At the r²SCAN level, HfFeZn₂ in P3m1 shows an E_f of -0.17 eV/atom.
At the r²SCAN level, Hf5Fe2Cu in P4/mmm shows an E_f of -0.08 eV/atom.